Within r2SCAN, Ca4AgIn3 (P4/mmm) is found to have an electrons per atom (filled shells, Ag 4d) of 9.9, a band centre from the Fermi level (filled shells, Ag 4d) of -4.77 eV, an electrons per atom (filled shells, In 5s) of 1.6, a band centre from the Fermi level (filled shells, In 5s) of -5.26 eV, an electrons per atom (filled shells, In 5p) of 2.8 and a band centre from the Fermi level (filled shells, In 5p) of -1.55 eV.
LaGa2Bi (No. 123) was studied in r2SCAN+rVV10, where its electrons per atom (filled shells, Ga 4p) equals 1.7, its band centre from the Fermi level (filled shells, Ga 4p) equals -2.51 eV, its electrons per atom (filled shells, Bi 6s) equals 1.6, its band centre from the Fermi level (filled shells, Bi 6s) equals -10.97 eV, its electrons per atom (filled shells, Bi 6p) equals 3.0 and its band centre from the Fermi level (filled shells, Bi 6p) equals -2.83 eV.
Within r2SCAN+rVV10, Pb9TiO11 (No. 75) is found to have an electrons per atom (filled shells, O 2p) of 4.9 and a band centre from the valence band top (filled shells, O 2p) of -2.59 eV.
Within r2SCAN, ScPdSn (No. 189) is found to have an electrons per atom (filled shells, Sn 5p) of 3.0 and a band centre from the Fermi level (filled shells, Sn 5p) of -3.30 eV.
K2SiO2(OH)2·5H2O (No. 4) was studied in r2SCAN+rVV10, where its electrons per atom (filled shells, K 3p) equals 6.0, its band centre from the valence band top (filled shells, K 3p) equals -10.91 eV, its electrons per atom (filled shells, H 1s) equals 0.4, its band centre from the valence band top (filled shells, H 1s) equals -6.43 eV, its electrons per atom (filled shells, Si 3p) equals 0.9 and its band centre from the valence band top (filled shells, Si 3p) equals -3.80 eV.
Within r2SCAN, La2Au6Al3 (No. 167) is found to have an electrons per atom (filled shells, Al 3p) of 2.5 and a band centre from the Fermi level (filled shells, Al 3p) of -3.68 eV.
Within r2SCAN, TiPd12Cu3 (No. 123) is found to have an electrons per atom (filled shells, Ti 3d) of 2.6, a band centre from the Fermi level (filled shells, Ti 3d) of -2.65 eV, an electrons per atom (filled shells, Pd 4d) of 9.3, a band centre from the Fermi level (filled shells, Pd 4d) of -2.77 eV, an electrons per atom (filled shells, Cu 3d) of 9.8 and a band centre from the Fermi level (filled shells, Cu 3d) of -2.05 eV.
Within r2SCAN+rVV10, RbAgPbCl4 (No. 11) is found to have an electrons per atom (filled shells, Pb 6p) of 1.3, an electrons per atom (filled shells, Cl 3p) of 5.6 and a band centre from the valence band top (filled shells, Cl 3p) of -2.05 eV.
Within r2SCAN, CaYZnAl (No. 216) is found to have an electrons per atom (filled shells, Y 4d) of 2.4, a band centre from the Fermi level (filled shells, Y 4d) of -1.87 eV, an electrons per atom (filled shells, Zn 3d) of 10, a band centre from the Fermi level (filled shells, Zn 3d) of -7.33 eV, an electrons per atom (filled shells, Al 3p) of 3.0 and a band centre from the Fermi level (filled shells, Al 3p) of -1.60 eV.
La2Rh4Ga3Ge (No. 115) was studied in r2SCAN, where its electrons per atom (filled shells, Ga 4s) equals 1.1, its band centre from the Fermi level (filled shells, Ga 4s) equals -6.81 eV, its electrons per atom (filled shells, Ga 4p) equals 2.0, its band centre from the Fermi level (filled shells, Ga 4p) equals -2.84 eV, its electrons per atom (filled shells, Ge 4s) equals 1.3 and its band centre from the Fermi level (filled shells, Ge 4s) equals -8.99 eV.
Ag5TeO6 (No. 12) was studied in r2SCAN, where its electrons per atom (filled shells, Ag 4d) equals 9.8, its band centre from the Fermi level (filled shells, Ag 4d) equals -2.64 eV, its electrons per atom (filled shells, Te 5s) equals 0.7, its band centre from the Fermi level (filled shells, Te 5s) equals -10.50 eV, its electrons per atom (filled shells, Te 5p) equals 1.3 and its band centre from the Fermi level (filled shells, Te 5p) equals -6.38 eV.
Within r2SCAN+rVV10, C3H14FInN2O6P2 (P-1) is found to have an electrons per atom (filled shells, O 2p) of 5.0, a band centre from the valence band top (filled shells, O 2p) of -2.11 eV, an electrons per atom (filled shells, F 2p) of 5.6 and a band centre from the valence band top (filled shells, F 2p) of -2.33 eV.
Rb2WBr4F2 (No. 12) was studied in r2SCAN+U+rVV10, where its electrons per atom (filled shells, F 2p) equals 5.6 and its band centre from the valence band top (filled shells, F 2p) equals -4.90 eV.
LaCe2AcN4 (No. 10) was studied in r2SCAN, where its electrons per atom (filled shells, N 2p) equals 3.9 and its band centre from the Fermi level (filled shells, N 2p) equals -2.53 eV.
Ta4Cr2Al3C3 (No. 15) was studied in r2SCAN, where its electrons per atom (filled shells, Ta 5d) equals 3.9, its band centre from the Fermi level (filled shells, Ta 5d) equals -3.53 eV, its electrons per atom (filled shells, Cr 3d) equals 5.0, its band centre from the Fermi level (filled shells, Cr 3d) equals -2.39 eV, its electrons per atom (filled shells, Al 3p) equals 2.2 and its band centre from the Fermi level (filled shells, Al 3p) equals -3.49 eV.
Within r2SCAN, AuZn4Ga (Imma) is found to have an electrons per atom (filled shells, Au 5d) of 9.8, a band centre from the Fermi level (filled shells, Au 5d) of -5.25 eV, an electrons per atom (filled shells, Zn 3d) of 10, a band centre from the Fermi level (filled shells, Zn 3d) of -7.86 eV, an electrons per atom (filled shells, Ga 4s) of 1.6 and a band centre from the Fermi level (filled shells, Ga 4s) of -6.49 eV.
Within r2SCAN+rVV10, C5H7N3O2S (No. 14) is found to have an electrons per atom (filled shells, C 2p) of 2.7, a band centre from the valence band top (filled shells, C 2p) of -5.64 eV, an electrons per atom (filled shells, H 1s) of 0.6, a band centre from the valence band top (filled shells, H 1s) of -5.86 eV, an electrons per atom (filled shells, O 2p) of 4.4 and a band centre from the valence band top (filled shells, O 2p) of -3.84 eV.
LaNiAsO (No. 129) was studied in r2SCAN, where its electrons per atom (filled shells, As 4s) equals 1.7, its band centre from the Fermi level (filled shells, As 4s) equals -11.71 eV, its electrons per atom (filled shells, As 4p) equals 3.8, its band centre from the Fermi level (filled shells, As 4p) equals -3.82 eV, its electrons per atom (filled shells, O 2p) equals 4.7 and its band centre from the Fermi level (filled shells, O 2p) equals -4.06 eV.
Mn2Os(CN)6 (P-31m) was studied in r2SCAN, where its electrons per atom (filled shells, Mn 3d) equals 5.2, its band centre from the valence band top (filled shells, Mn 3d) equals -2.08 eV, its electrons per atom (filled shells, Os 5d) equals 6.7, its band centre from the valence band top (filled shells, Os 5d) equals -3.25 eV, its electrons per atom (filled shells, C 2p) equals 2.4 and its band centre from the valence band top (filled shells, C 2p) equals -4.57 eV.
CsBeAuS2 (No. 67) was studied in r2SCAN+rVV10, where its electrons per atom (filled shells, Cs 5p) equals 5.9, its band centre from the valence band top (filled shells, Cs 5p) equals -9.46 eV, its electrons per atom (filled shells, Au 5d) equals 9.6, its band centre from the valence band top (filled shells, Au 5d) equals -4.28 eV, its electrons per atom (filled shells, S 3p) equals 4.8 and its band centre from the valence band top (filled shells, S 3p) equals -3.73 eV.
Ti4CAs2P (No. 164) was studied in r2SCAN, where its electrons per atom (filled shells, As 4p) equals 3.8, its band centre from the Fermi level (filled shells, As 4p) equals -3.30 eV, its electrons per atom (filled shells, P 3p) equals 3.8 and its band centre from the Fermi level (filled shells, P 3p) equals -4.21 eV.
Sr2Pt3InSn4 (No. 115) was studied in r2SCAN, where its electrons per atom (filled shells, Pt 5d) equals 9.2, its band centre from the Fermi level (filled shells, Pt 5d) equals -3.34 eV, its electrons per atom (filled shells, In 5s) equals 1.1, its band centre from the Fermi level (filled shells, In 5s) equals -6.33 eV, its electrons per atom (filled shells, In 5p) equals 2.2 and its band centre from the Fermi level (filled shells, In 5p) equals -3.84 eV.
CaFe2O4-type BaHo2O4 was studied in r2SCAN, where its electrons per atom (filled shells, Ba 5p) equals 5.9, its band centre from the valence band top (filled shells, Ba 5p) equals -10.64 eV, its electrons per atom (filled shells, Ho 5d) equals 1.3, its band centre from the valence band top (filled shells, Ho 5d) equals -1.94 eV, its electrons per atom (filled shells, O 2p) equals 5.1 and its band centre from the valence band top (filled shells, O 2p) equals -1.33 eV.
Within r2SCAN+rVV10, C7H7BrSe (No. 33) is found to have an electrons per atom (filled shells, C 2p) of 3.1, an electrons per atom (filled shells, H 1s) of 0.7, a band centre from the valence band top (filled shells, H 1s) of -6.34 eV, an electrons per atom (filled shells, Se 4p) of 4.0, a band centre from the valence band top (filled shells, Se 4p) of -2.62 eV and an electrons per atom (filled shells, Br 4p) of 5.1.
Within r2SCAN, ordered La2Ge0.5Si0.5 (No. 59) is found to have an electrons per atom (filled shells, Ge 4p) of 2.9, a band centre from the Fermi level (filled shells, Ge 4p) of -1.89 eV, an electrons per atom (filled shells, Si 3p) of 2.8 and a band centre from the Fermi level (filled shells, Si 3p) of -1.96 eV.
Within r2SCAN, Nb2RhTe4 (No. 12) is found to have an electrons per atom (filled shells, Te 5p) of 4.1 and a band centre from the Fermi level (filled shells, Te 5p) of -3.79 eV.
Within r2SCAN, AgBiVO5 (No. 15) is found to have an electrons per atom (filled shells, Ag 4d) of 9.9, a band centre from the Fermi level (filled shells, Ag 4d) of -1.71 eV, an electrons per atom (filled shells, Bi 6s) of 1.4, a band centre from the Fermi level (filled shells, Bi 6s) of -8.71 eV, an electrons per atom (filled shells, Bi 6p) of 1.1 and a band centre from the Fermi level (filled shells, Bi 6p) of -5.18 eV.
BaMg2In4Ga (No. 166) was studied in r2SCAN, where its electrons per atom (filled shells, Ba 5p) equals 6.0, its band centre from the Fermi level (filled shells, Ba 5p) equals -14.01 eV, its electrons per atom (filled shells, In 5s) equals 1.4, its band centre from the Fermi level (filled shells, In 5s) equals -4.95 eV, its electrons per atom (filled shells, In 5p) equals 2.4 and its band centre from the Fermi level (filled shells, In 5p) equals -2.54 eV.
Within r2SCAN+U, Li8Mn2Pa2O11 (No. 1) is found to have an electrons per atom (filled shells, O 2p) of 5.0 and a band centre from the valence band top (filled shells, O 2p) of -3.18 eV.
Within r2SCAN+rVV10, RbBBr3 (No. 58) is found to have an electrons per atom (filled shells, Rb 4p) of 6.0, a band centre from the valence band top (filled shells, Rb 4p) of -9.57 eV, an electrons per atom (filled shells, B 2p) of 2.2, an electrons per atom (filled shells, Br 4p) of 5.3 and a band centre from the valence band top (filled shells, Br 4p) of -1.85 eV.
Within r2SCAN, LaRhPt (No. 74) is found to have an electrons per atom (filled shells, La 5d) of 2.2, a band centre from the Fermi level (filled shells, La 5d) of -3.07 eV, an electrons per atom (filled shells, La 4f) of 0.2, a band centre from the Fermi level (filled shells, La 4f) of -2.24 eV, an electrons per atom (filled shells, Rh 4d) of 8.3 and a band centre from the Fermi level (filled shells, Rh 4d) of -2.38 eV.
Within r2SCAN, Sc5CdZn4 (P4/mmm) is found to have an electrons per atom (filled shells, Sc 3d) of 2.1, a band centre from the Fermi level (filled shells, Sc 3d) of -1.55 eV, an electrons per atom (filled shells, Cd 4d) of 9.9, a band centre from the Fermi level (filled shells, Cd 4d) of -9.01 eV, an electrons per atom (filled shells, Zn 3d) of 9.9 and a band centre from the Fermi level (filled shells, Zn 3d) of -7.24 eV.